Formula  System  Theory  Remark  ¹¹⁵In quadrupolar coupling constant C_Q [MHz]  Quadrupole asymmetry parameter η
low-density amorphous InGaZnO4 (4.75 g/cm³)  In atom (neighbours O at 2.07, 2.10, 2.13, 2.15 and 2.17 Å; nearest metal Ga at 3.02 Å; 2.26 Å from the defect) at an O vacancy (charge +2; the missing O was bonded to 1 In, 1 Ga and 1 Zn; nearest metals Zn at 2.0 Å, In at 2.3 Å, Ga at 2.9 Å, Zn at 3.2 Å and Ga at 3.3 Å)  r2SCAN  such values missed their lab check, which had only other elements; a learned potential made the glass  199  0.66